DFT-HSE06 predicts that the Ni_Co defect in W₂IrCo [No. 123] (1 in 8) has a density of states within about 0.4 eV of the Fermi level of 0.364 states/eV per atom.
DFT (LDA) predicts that Hf substituting for W in VWGeSi3 [Amm2] (1 in 6) has a density of states within about 0.4 eV of the Fermi level of 0.329 states/eV per atom.
DFT-HSE06 gives MnNi₂Al₄ [No. 166] a density of states within about 0.4 eV of the Fermi level of 0.218 states/eV per atom, a spin polarisation near the Fermi level of 25.70 % and a largest spin moment on one atom of 3.825 μB.
DFT-r2SCAN gives Sc₂GeO₂ [No. 139] a density of states within about 0.4 eV of the Fermi level of 0.237 states/eV per atom.